Relaxed structures from a DFT study of Al on Si's site near the interface of SiO2 on the polar faces of Al0.25Ga0.75N

They can include metastable forms and reference structures, such as a clean host or a free molecule. Learned potentials proposed many of the starting structures, and made any amorphous part.

A periodic cell (Al21Ga59H6N75O73Si32, charge -1), relaxed in r2SCAN:
266
Lattice="11.4786 0 0 -0.4415 11.4701 0 0.8757 -0.6175 24.9292" pbc="T T T"
N 2.29 8.823 0.445
N 8.493 7.158 0.474
N 4.622 11.047 0.578
N 9.4 4.14 0.677
N 6.237 4.88 0.738
N 3.29 5.703 0.717
N 0.155 6.429 0.703
N 5.419 7.918 0.679
N 1.032 3.381 0.841
N 10.751 9.551 0.84
N 7.786 10.31 0.834
N 1.879 0.404 0.862
N 10.373 1.117 0.919
N 7.223 1.889 0.858
N 4.132 2.683 0.942
Ga 8.029 5.393 1.245
Ga 10.289 7.699 1.225
Ga 4.091 9.286 1.209
Ga 6.792 0.069 1.34
Ga 3.745 0.834 1.3
Ga 11.151 4.684 1.335
Ga 1.915 7.018 1.265
Ga 7.22 8.5 1.296
Al 1.048 10.056 1.278
Ga 9.012 2.376 1.398
Ga 2.784 3.96 1.422
Al 5.017 6.161 1.37
Al 9.484 10.841 1.432
Al 0.592 1.643 1.451
Ga 5.909 3.156 1.492
N 8.038 5.441 3.233
N 1.975 7.006 3.249
N 10.277 7.713 3.203
N 7.163 8.475 3.246
N 4.109 9.217 3.211
N 1.104 9.976 3.192
N 6.778 0.079 3.29
N 3.73 0.846 3.274
N 0.629 1.637 3.312
N 8.978 2.396 3.34
N 11.172 4.681 3.278
N 5.009 6.21 3.269
N 9.448 10.787 3.302
N 5.913 3.197 3.402
N 2.811 3.989 3.353
Ga 1.954 0.321 3.872
Ga 10.329 1.116 3.926
Ga 4.126 2.644 3.939
Ga 1.034 3.427 3.943
Ga 9.394 4.201 3.919
Al 6.323 4.968 3.914
Al 3.266 5.741 3.902
Ga 0.166 6.474 3.869
Ga 8.519 7.215 3.888
Al 5.427 7.981 3.858
Al 2.386 8.755 3.877
Ga 10.787 9.494 3.859
Ga 7.665 10.265 3.911
Ga 4.577 11.013 3.91
Ga 7.214 1.864 3.961
N 1.947 0.335 5.814
N 6.332 4.97 5.806
N 3.24 5.754 5.8
N 0.194 6.448 5.838
N 8.533 7.242 5.839
N 5.421 8.023 5.768
N 2.413 8.736 5.799
N 10.786 9.508 5.802
N 10.328 1.108 5.856
N 7.199 1.833 5.893
N 4.122 2.644 5.875
N 1.001 3.44 5.87
N 9.449 4.209 5.863
N 7.631 10.305 5.865
N 4.607 11.003 5.872
Ga 2.79 3.956 6.449
Al 11.191 4.695 6.448
Al 1.936 6.982 6.415
Al 4.15 9.252 6.449
Ga 9.443 10.775 6.445
Al 6.772 0.083 6.48
Ga 3.708 0.835 6.477
Ga 0.626 1.616 6.472
Ga 8.99 2.391 6.455
Ga 5.906 3.183 6.484
Ga 8.087 5.459 6.512
Ga 5.019 6.245 6.5
Ga 10.314 7.741 6.458
Ga 7.183 8.502 6.493
Ga 1.066 10.028 6.458
N 11.195 4.67 8.327
N 1.941 6.962 8.307
N 6.769 0.105 8.371
N 3.687 0.883 8.424
N 0.666 1.573 8.41
N 8.991 2.378 8.37
N 5.878 3.225 8.433
N 2.824 3.919 8.378
N 10.295 7.771 8.4
N 4.192 9.232 8.358
N 1.084 10.093 8.417
N 9.458 10.764 8.374
N 8.046 5.439 8.459
N 5.072 6.246 8.49
N 7.146 8.477 8.451
Al 4.128 2.673 8.937
Ga 0.138 6.465 8.945
Ga 2.396 8.757 8.926
Ga 10.325 1.095 8.979
Ga 7.219 1.904 9.026
Ga 1.045 3.391 9.027
Ga 9.43 4.162 9.012
Ga 3.281 5.688 9.029
Ga 7.675 10.283 8.994
Ga 4.572 11.041 9.041
Al 1.977 0.366 9.06
Al 6.33 4.948 9.132
Ga 8.532 7.238 9.095
Ga 10.797 9.54 9.089
Al 5.433 8.011 9.153
N 4.099 2.732 10.764
N 10.322 1.114 10.877
N 9.448 4.101 10.918
N 0.176 6.488 10.866
N 2.386 8.684 10.851
N 7.714 10.291 10.894
N 2.014 0.393 10.997
N 7.267 1.914 10.971
N 1.008 3.316 10.963
N 3.215 5.725 11.004
N 8.558 7.236 11.026
N 4.545 11.025 11.023
N 6.326 4.932 11.09
N 5.358 8.082 11.142
N 10.849 9.58 11.077
Al 1.894 6.959 11.211
Ga 6.815 0.103 11.531
Ga 3.83 1.016 11.55
Al 0.577 1.548 11.549
Al 9.037 2.365 11.549
Ga 11.213 4.671 11.515
Ga 5.829 3.078 11.585
Ga 2.765 3.894 11.64
Ga 8.175 5.406 11.649
Ga 1.203 10.053 11.617
Ga 9.445 10.826 11.569
Ga 10.345 7.744 11.741
Ga 7.242 8.542 11.666
Al 3.955 9.347 11.687
Ga 4.984 6.219 11.798
O 5.054 1.95 13.003
O 2.571 9.777 13.085
O 11.767 1.03 13.186
O 9.329 2.144 13.239
H 2.803 3.795 13.156
O 7.015 -0.098 13.282
O 11.399 5.115 13.259
H 10.569 7.834 13.253
O 8.706 5.246 13.361
O 7.655 8.893 13.401
O 4.946 6.03 13.618
O 9.175 11.037 13.634
Si 10.329 1.095 13.933
Si 7.58 10.375 14.04
Si 10.09 5.218 14.182
O 3.125 7.638 14.504
Si 5.19 2.252 14.638
Si 2.998 9.252 14.642
O 6.34 3.455 14.686
O 4.438 9.889 14.736
Si 4.053 6.359 14.924
O 3.691 2.726 15.076
O 10.14 3.985 15.218
O 2.934 5.216 15.235
O 10.101 6.532 15.165
O 10.606 1.434 15.487
O 5.616 1.057 15.556
O 7.121 10.428 15.551
O 1.121 3.211 15.706
Si 2.661 3.723 15.802
O 7.724 5.607 15.843
O 1.917 9.527 15.826
Al 5.425 10.838 15.827
Si 11.033 2.928 16.018
Si 7.075 4.092 15.993
O 4.951 6.618 16.298
Si 8.936 6.656 16.264
O 8.653 8.248 16.517
O 10.944 9.622 16.635
O 8.08 3.032 16.693
O 5.87 4.302 17.065
Si 0.993 9.368 17.158
Si 9.487 9.385 17.331
O 2.967 3.75 17.371
O 4.744 10.414 17.363
O 10.553 3.03 17.575
Si 5.532 5.789 17.606
O 8.674 10.755 17.632
O 9.433 6.136 17.72
O 1.093 7.904 17.91
Si 8.983 2.954 18.045
O 1.424 10.504 18.255
O 6.871 6.292 18.437
Si 3.118 4.574 18.728
O 4.355 5.626 18.697
O 9.879 8.894 18.837
Si 8.433 0.011 18.93
O 8.768 1.583 18.851
Si 8.37 5.768 18.887
Si 4.883 10.911 18.854
O 8.495 4.154 19.044
O 1.805 5.495 18.976
O 6.87 -0.178 19.108
O 4.486 0.828 19.137
Si 1.366 7.026 19.271
Si 1.673 -0.404 19.775
O 3.4 3.394 19.787
O 4.439 9.679 19.854
O 2.099 1.143 19.989
Si 3.592 1.812 20.064
O 2.573 7.756 20.061
O 11.536 6.855 20.24
Si 9.931 9.834 20.167
O 11.171 10.861 20.194
O 8.853 6.486 20.254
O 8.637 10.781 20.255
Si 3.244 9.065 20.735
O 2.107 10.215 20.835
Si 10.145 7.109 21.015
O 10.01 8.7 21.304
O 4.337 1.885 21.503
O 5.8 -0.269 22.076
O 3.628 8.636 22.268
O 10.075 6.434 22.526
Si 5.251 1.143 22.579
O 5.34 4.157 23.235
O 6.154 8.62 23.151
O 11.474 4.267 23.276
O 2.748 4.696 23.339
O 1.521 7.309 23.257
O 6.449 1.917 23.367
O 10.203 1.898 23.373
O 8.776 4.081 23.375
O 7.395 6.235 23.39
O 1.553 0.875 23.495
O 4.685 6.586 23.535
Ga 6.021 10.359 23.512
O 8.208 -0.576 23.563
O 8.735 8.312 23.566
Si 2.675 8.369 23.56
O 10.344 10.332 23.605
O 4.137 0.627 23.728
Ga 7.015 3.697 23.718
Ga 1.182 5.562 23.675
Si 8.954 6.725 23.659
O 1.981 9.852 23.684
Si 10.207 3.444 23.788
Si 4.201 5.059 23.844
Si 6.149 7.22 23.831
Ga 11.287 0.575 23.866
Si 2.718 -0.067 24.03
Si 8.87 9.841 23.989
H 1.936 2.752 24.745
H 11.573 9.027 24.748
H 8.061 1.243 24.761
H 5.101 2.108 24.858

A periodic cell (Al21Ga59H6N75O73Si32, charge -1), relaxed in r2SCAN:
266
Lattice="11.4786 0 0 -0.4415 11.4701 0 0.8757 -0.6175 24.9292" pbc="T T T"
N 8.499 7.176 0.475
N 2.284 8.837 0.467
N 4.631 11.06 0.583
N 9.403 4.154 0.684
N 3.296 5.718 0.725
N 0.158 6.439 0.721
N 5.424 7.939 0.685
N 6.242 4.899 0.75
N 7.792 10.329 0.833
N 1.873 0.411 0.893
N 10.376 1.131 0.927
N 7.228 1.904 0.866
N 1.034 3.394 0.856
N 10.749 9.564 0.856
N 4.135 2.701 0.961
Ga 10.292 7.712 1.243
Ga 4.096 9.303 1.223
Ga 3.75 0.848 1.308
Ga 8.035 5.411 1.257
Ga 1.918 7.027 1.284
Ga 7.227 8.518 1.303
Al 1.043 10.065 1.31
Ga 6.797 0.083 1.352
Ga 9.016 2.39 1.411
Ga 2.787 3.977 1.436
Ga 11.152 4.695 1.354
Al 5.022 6.18 1.381
Al 9.486 10.857 1.448
Al 0.591 1.658 1.473
Ga 5.916 3.172 1.504
N 8.045 5.456 3.243
N 10.281 7.729 3.22
N 4.115 9.232 3.221
N 1.104 9.987 3.213
N 6.787 0.093 3.299
N 3.736 0.861 3.283
N 0.629 1.653 3.33
N 11.175 4.696 3.293
N 5.017 6.226 3.278
N 1.98 7.02 3.259
N 7.171 8.49 3.25
N 9.452 10.802 3.315
N 8.983 2.41 3.35
N 5.925 3.212 3.411
N 2.815 4.008 3.364
Ga 1.957 0.335 3.881
Ga 10.329 1.129 3.947
Ga 4.136 2.663 3.943
Ga 9.398 4.214 3.938
Al 6.331 4.982 3.928
Al 3.272 5.76 3.914
Ga 0.172 6.49 3.886
Ga 8.523 7.229 3.905
Al 5.438 7.996 3.87
Al 2.39 8.768 3.888
Ga 10.787 9.509 3.885
Ga 7.671 10.278 3.925
Ga 4.586 11.03 3.923
Ga 7.221 1.877 3.976
Ga 1.038 3.444 3.957
N 1.947 0.35 5.816
N 6.344 4.978 5.82
N 3.248 5.778 5.808
N 5.438 8.037 5.777
N 2.419 8.753 5.802
N 10.789 9.525 5.829
N 10.327 1.119 5.875
N 7.209 1.842 5.906
N 4.137 2.669 5.873
N 1.009 3.46 5.88
N 9.455 4.22 5.88
N 0.204 6.466 5.851
N 8.537 7.255 5.854
N 7.64 10.313 5.873
N 4.618 11.021 5.884
Ga 2.803 3.978 6.448
Al 1.946 7.006 6.435
Al 4.157 9.261 6.448
Al 6.793 0.09 6.499
Ga 3.709 0.863 6.462
Ga 0.628 1.634 6.475
Ga 8.993 2.403 6.485
Ga 5.922 3.19 6.504
Al 11.197 4.715 6.461
Ga 8.096 5.472 6.534
Ga 5.031 6.256 6.509
Ga 10.319 7.751 6.476
Ga 7.195 8.52 6.523
Ga 1.079 10.041 6.472
Ga 9.438 10.789 6.479
N 11.199 4.699 8.336
N 1.956 6.998 8.332
N 4.203 9.238 8.341
N 6.804 0.099 8.388
N 3.678 0.925 8.395
N 0.667 1.601 8.403
N 8.99 2.385 8.4
N 2.844 3.948 8.37
N 10.299 7.774 8.412
N 1.101 10.11 8.432
N 9.447 10.776 8.409
N 5.903 3.221 8.458
N 8.06 5.449 8.481
N 5.089 6.249 8.488
N 7.164 8.493 8.484
Al 4.138 2.699 8.937
Al 1.975 0.4 9.037
Ga 10.339 1.109 9.012
Ga 1.062 3.425 9.004
Ga 9.442 4.166 9.038
Ga 3.294 5.713 9.035
Ga 0.156 6.488 8.969
Ga 2.432 8.787 8.977
Ga 4.565 11.067 8.967
Ga 7.231 1.883 9.075
Al 6.344 4.953 9.146
Ga 8.541 7.244 9.128
Ga 10.796 9.546 9.079
Ga 7.686 10.279 9.096
Al 5.438 8.017 9.157
N 4.109 2.769 10.77
N 10.362 1.131 10.893
N 1.046 3.381 10.918
N 9.464 4.086 10.943
N 0.213 6.521 10.892
N 2.463 8.748 10.933
N 4.507 11.105 10.867
N 1.997 0.431 10.989
N 3.232 5.757 11.002
N 10.863 9.567 11.03
N 7.728 10.26 11.049
N 7.272 1.843 11.055
N 6.345 4.92 11.102
N 8.577 7.229 11.069
N 5.366 8.063 11.092
Al 1.936 7.013 11.242
Ga 3.811 1.036 11.481
Al 0.599 1.648 11.544
Ga 11.236 4.689 11.512
Ga 1.194 10.076 11.474
Ga 6.743 0.014 11.57
Al 9.06 2.335 11.605
Ga 5.844 3.067 11.586
Ga 2.776 3.938 11.639
Ga 8.192 5.389 11.675
Ga 10.377 7.764 11.747
Ga 7.207 8.465 11.724
Ga 9.507 10.839 11.669
Ga 4.995 6.227 11.787
Al 4.143 9.487 11.803
O 5.082 1.87 12.99
O 5.6 10.349 12.957
O 0.404 1.515 13.239
H 2.821 3.831 13.153
O 2.87 9.794 13.221
O 9.257 2.037 13.289
O 11.398 5.106 13.262
H 10.517 7.875 13.268
O 8.694 5.152 13.388
O 9.662 11.023 13.485
O 4.901 5.941 13.609
O 7.009 8.303 13.581
Si 10.445 1.093 13.895
Si 10.092 5.155 14.187
Si 6.216 9.52 14.235
O 3.051 7.495 14.505
Si 5.133 2.208 14.611
O 6.289 3.39 14.699
Si 3.066 9.092 14.686
Si 4.027 6.242 14.925
O 3.643 2.652 15.065
O 4.651 9.419 15.067
O 10.161 3.937 15.234
O 10.088 6.484 15.152
O 2.922 5.122 15.3
O 6.831 10.339 15.447
O 5.506 0.956 15.491
O 10.63 1.37 15.496
O 1.113 3.158 15.813
O 7.692 5.574 15.832
Si 2.646 3.634 15.86
O 2.041 9.492 15.871
Si 11.02 2.851 16.035
Si 7.052 4.058 15.977
Al 5.295 10.871 16.119
Si 8.916 6.622 16.232
O 4.934 6.561 16.287
O 8.647 8.224 16.457
O 11.001 9.558 16.558
O 8.057 2.99 16.656
O 5.861 4.257 17.067
Si 1.028 9.345 17.153
Si 9.522 9.364 17.225
O 3.019 3.645 17.421
O 4.367 10.498 17.494
O 8.681 10.732 17.489
O 10.514 2.966 17.59
Si 5.518 5.742 17.605
O 9.405 6.116 17.697
O 1.133 7.894 17.922
Si 8.942 2.913 18.018
O 1.384 10.508 18.247
O 6.852 6.266 18.428
Si 3.11 4.533 18.747
O 4.348 5.583 18.702
O 9.901 8.901 18.749
O 6.839 -0.324 18.838
Si 8.409 -0.053 18.793
O 8.669 1.531 18.796
O 1.797 5.466 18.947
Si 8.353 5.735 18.866
O 8.457 4.117 19.014
Si 4.803 10.918 18.965
O 4.577 0.888 19.343
Si 1.377 6.998 19.273
Si 1.631 -0.426 19.775
O 3.355 3.402 19.869
O 2.103 1.106 20.012
O 4.439 9.675 19.96
O 2.596 7.7 20.08
Si 9.899 9.814 20.095
O 8.572 10.721 20.133
Si 3.559 1.832 20.183
O 8.855 6.444 20.23
O 11.538 6.847 20.233
O 11.119 10.87 20.174
Si 3.209 9.026 20.776
O 2.041 10.147 20.817
Si 10.133 7.091 20.994
O 9.964 8.687 21.237
O 4.23 1.926 21.652
O 5.815 -0.212 22.072
O 3.602 8.637 22.307
O 10.064 6.446 22.514
Si 5.234 1.165 22.638
O 6.152 8.642 23.146
O 5.351 4.192 23.232
O 11.471 4.287 23.28
O 2.753 4.718 23.347
O 1.498 7.321 23.285
O 6.431 1.943 23.413
O 10.219 1.913 23.376
O 8.777 4.087 23.378
O 7.399 6.259 23.395
O 1.574 0.89 23.511
O 4.686 6.61 23.549
Ga 6.025 10.382 23.509
O 8.215 -0.56 23.553
O 8.749 8.335 23.558
Si 2.651 8.376 23.603
O 10.352 10.352 23.596
Ga 7.017 3.727 23.74
Ga 1.183 5.568 23.698
Si 8.959 6.749 23.66
O 1.957 9.86 23.705
O 4.164 0.574 23.79
Si 10.209 3.457 23.797
Si 6.152 7.245 23.837
Ga 11.301 0.59 23.878
Si 4.207 5.08 23.853
Si 8.88 9.863 23.989
Si 2.715 -0.068 24.067
H 8.066 1.26 24.77
H 1.938 2.761 24.76
H 11.574 9.04 24.764
H 5.115 2.134 24.879

A periodic cell (Al21Ga59H6N75O73Si32, net moment 1 μB), relaxed in HSE06:
266
Lattice="11.4786 0 0 -0.4415 11.4701 0 0.8757 -0.6175 24.9292" pbc="T T T"
N 8.493 7.168 0.48
N 2.292 8.822 0.456
N 4.618 11.05 0.592
N 9.398 4.145 0.688
N 6.236 4.882 0.749
N 3.29 5.702 0.724
N 0.157 6.429 0.715
N 5.42 7.92 0.691
N 10.752 9.551 0.848
N 7.779 10.306 0.847
N 1.88 0.404 0.879
N 10.367 1.123 0.935
N 7.22 1.892 0.874
N 1.031 3.381 0.856
N 4.13 2.682 0.961
Ga 8.026 5.399 1.245
Ga 10.291 7.7 1.229
Ga 4.089 9.287 1.213
Ga 6.788 0.07 1.347
Ga 3.743 0.835 1.315
Ga 11.15 4.684 1.342
Ga 1.916 7.017 1.27
Ga 7.218 8.497 1.302
Al 1.048 10.054 1.283
Ga 9.007 2.382 1.406
Ga 2.784 3.96 1.429
Al 5.015 6.161 1.374
Al 9.483 10.843 1.431
Al 0.588 1.643 1.46
Ga 5.906 3.159 1.502
N 8.033 5.44 3.236
N 10.271 7.708 3.208
N 4.104 9.214 3.216
N 1.1 9.971 3.2
N 6.771 0.076 3.298
N 3.725 0.843 3.288
N 0.624 1.633 3.322
N 8.971 2.395 3.348
N 11.166 4.679 3.286
N 5.003 6.207 3.275
N 1.969 7 3.255
N 7.157 8.471 3.251
N 9.441 10.783 3.304
N 5.907 3.195 3.413
N 2.805 3.986 3.362
Ga 1.947 0.316 3.869
Ga 10.32 1.111 3.918
Ga 4.12 2.644 3.942
Ga 1.027 3.426 3.941
Ga 9.388 4.2 3.918
Al 6.318 4.967 3.913
Al 3.26 5.738 3.904
Ga 0.161 6.471 3.869
Ga 8.511 7.211 3.887
Al 5.421 7.976 3.856
Al 2.382 8.746 3.875
Ga 10.778 9.488 3.851
Ga 7.658 10.261 3.904
Ga 4.572 11.007 3.909
Ga 7.208 1.861 3.96
N 1.935 0.326 5.816
N 6.324 4.965 5.809
N 3.232 5.743 5.807
N 0.183 6.441 5.843
N 8.521 7.236 5.84
N 5.414 8.013 5.767
N 2.402 8.723 5.801
N 10.77 9.498 5.797
N 10.316 1.1 5.852
N 7.191 1.829 5.895
N 4.112 2.636 5.884
N 0.993 3.434 5.872
N 9.439 4.204 5.865
N 7.622 10.296 5.861
N 4.596 10.994 5.875
Ga 8.982 2.386 6.443
Ga 2.778 3.948 6.443
Al 11.181 4.686 6.442
Al 1.925 6.968 6.411
Ga 10.301 7.732 6.45
Al 4.141 9.238 6.434
Ga 1.05 10.013 6.434
Ga 9.43 10.767 6.433
Al 6.765 0.074 6.465
Ga 3.697 0.824 6.463
Ga 0.61 1.611 6.453
Ga 5.898 3.178 6.472
Ga 8.079 5.454 6.505
Ga 5.01 6.238 6.49
Ga 7.172 8.496 6.484
N 11.184 4.655 8.328
N 1.928 6.94 8.316
N 4.178 9.211 8.347
N 6.761 0.096 8.358
N 3.668 0.863 8.426
N 0.643 1.568 8.397
N 8.981 2.374 8.361
N 5.867 3.22 8.427
N 2.811 3.905 8.383
N 10.276 7.757 8.397
N 7.129 8.469 8.448
N 1.06 10.066 8.393
N 9.44 10.753 8.367
N 8.036 5.434 8.456
N 5.058 6.234 8.488
Al 4.122 2.661 8.904
Ga 0.115 6.45 8.93
Ga 2.38 8.743 8.898
Al 1.934 0.338 9
Ga 10.305 1.084 8.96
Ga 7.212 1.896 8.997
Ga 1.031 3.378 9.014
Ga 9.415 4.155 9.003
Ga 3.276 5.671 9.017
Ga 7.66 10.272 8.982
Ga 4.572 11.013 8.992
Al 6.323 4.946 9.12
Ga 8.511 7.232 9.089
Al 5.421 7.995 9.143
Ga 10.774 9.524 9.07
N 4.104 2.685 10.753
N 2.363 8.661 10.823
N 1.953 0.348 10.936
N 10.301 1.101 10.862
N 7.265 1.906 10.937
N 9.437 4.1 10.915
N 0.154 6.47 10.856
N 7.689 10.29 10.889
N 0.997 3.3 10.975
N 3.204 5.695 11.021
N 8.53 7.24 11.026
N 4.533 10.997 10.993
N 6.318 4.932 11.082
N 5.337 8.066 11.141
N 10.821 9.566 11.065
Al 1.875 6.935 11.161
Ga 3.744 0.932 11.329
Ga 6.798 0.108 11.506
Al 0.549 1.524 11.518
Al 9.029 2.359 11.526
Ga 5.847 3.08 11.538
Ga 11.195 4.664 11.521
Ga 2.763 3.854 11.617
Ga 8.17 5.409 11.647
Ga 1.171 10.012 11.585
Ga 9.422 10.819 11.554
Ga 10.324 7.733 11.722
Ga 7.219 8.55 11.668
Al 3.926 9.319 11.653
Ga 4.976 6.209 11.797
O 5.164 2.125 13.038
O 2.557 9.75 13.05
O 11.77 1.018 13.163
O 9.351 2.175 13.218
H 10.548 7.819 13.24
O 6.999 0.005 13.269
O 11.406 5.1 13.267
O 8.725 5.301 13.361
O 7.563 8.968 13.406
O 4.917 6.004 13.628
O 9.147 11.071 13.624
Si 10.335 1.113 13.908
H 3.351 3.093 13.925
Si 7.536 10.454 14.03
Si 10.099 5.254 14.188
Si 5.368 2.346 14.617
O 3.267 7.756 14.557
Si 2.991 9.349 14.639
O 4.35 10.13 14.746
O 6.439 3.551 14.766
O 3.651 2.937 14.861
Si 4.097 6.428 14.947
O 10.138 4.025 15.238
O 2.875 5.348 15.226
O 10.137 6.561 15.18
O 10.642 1.474 15.455
O 7.079 10.551 15.541
O 5.519 1.202 15.651
O 1.121 3.289 15.744
Si 2.594 3.901 15.842
O 1.877 9.554 15.8
O 7.782 5.65 15.899
Al 5.395 10.956 15.863
Si 11.015 2.957 16.026
Si 7.166 4.146 16.093
O 4.988 6.591 16.329
Si 8.993 6.704 16.297
O 8.675 8.287 16.528
O 10.937 9.673 16.656
O 8.139 3.045 16.753
O 5.951 4.324 17.147
Si 0.987 9.402 17.156
O 3.119 3.797 17.322
Si 9.489 9.426 17.359
O 4.784 10.472 17.397
O 10.592 3.028 17.594
Si 5.59 5.812 17.662
O 8.658 10.781 17.666
O 9.485 6.185 17.751
O 1.095 7.937 17.905
Si 9.036 2.966 18.11
O 1.44 10.537 18.239
O 6.924 6.328 18.475
Si 3.17 4.6 18.732
O 4.41 5.641 18.744
O 8.811 1.601 18.913
O 1.844 5.515 18.891
Si 8.428 5.807 18.919
O 9.884 8.919 18.852
Si 4.911 10.937 18.899
Si 8.452 0.03 18.985
O 8.563 4.193 19.074
O 6.89 -0.139 19.168
O 4.508 0.848 19.166
Si 1.389 7.039 19.248
Si 1.688 -0.394 19.767
O 3.388 3.393 19.756
O 4.456 9.691 19.869
O 2.119 1.146 20.002
O 2.609 7.749 20.027
Si 3.603 1.82 20.086
O 11.579 6.84 20.238
Si 9.96 9.849 20.185
O 11.185 10.889 20.173
O 8.9 6.521 20.281
O 8.661 10.783 20.293
Si 3.255 9.058 20.731
O 2.105 10.193 20.807
Si 10.202 7.123 21.038
O 10.094 8.715 21.313
O 4.341 1.921 21.518
O 5.789 -0.242 22.104
O 3.618 8.624 22.26
O 10.099 6.455 22.546
Si 5.242 1.169 22.604
O 5.357 4.195 23.23
O 6.145 8.631 23.174
O 11.477 4.275 23.292
O 2.76 4.705 23.346
O 1.531 7.309 23.277
O 6.434 1.943 23.39
O 10.205 1.912 23.386
O 8.782 4.099 23.392
O 7.401 6.252 23.398
O 1.548 0.869 23.523
Ga 6.019 10.37 23.525
O 8.204 -0.572 23.589
O 4.683 6.604 23.557
O 8.736 8.324 23.561
Si 2.684 8.367 23.57
O 10.336 10.34 23.643
O 4.124 0.654 23.742
Ga 7.019 3.716 23.727
Ga 1.193 5.561 23.689
Si 8.96 6.738 23.665
O 2.009 9.857 23.695
Si 10.209 3.455 23.801
Si 6.153 7.228 23.844
Ga 11.28 0.584 23.882
Si 4.209 5.072 23.852
Si 2.72 -0.062 24.05
Si 8.864 9.844 24.009
H 8.056 1.246 24.779
H 1.934 2.741 24.762
H 11.575 9.032 24.758
H 5.103 2.102 24.878
